Calculated properties

ZrO2 (space group Pca21), interstitial Fe | r2SCAN (remark: this charge state isn't settled) | shortest Fe–O bond length, q = +2: 1.91 Å | shortest Fe–O bond length, q = 0: 1.90 Å
ceria (cerium dioxide) (space group Fm-3m), Fe interstitial defect | HSE06 | shortest Fe–O bond length, q = 0: 2.20 Å
rutile germania (space group P4_2/mnm), Fe interstitial defect | r2SCAN | shortest Fe–O bond length, q = +3: 1.82 Å | shortest Fe–O bond length, q = +1: 1.84 Å
ferroelectric LN, Fe atom occupying a Li lattice site | DD-RSH-CAM (remark: this charge state isn't settled) | shortest Fe–O bond length, q = +7: 1.91 Å | displacement of Fe from the lattice site in charge state +7: 0.27 Å | shortest Fe–O bond length, q = +6: 1.90 Å | displacement of Fe from the lattice site in charge state +6: 0.25 Å | shortest Fe–O bond length, q = +2: 1.99 Å | displacement of Fe from the lattice site in charge state +2: 0.10 Å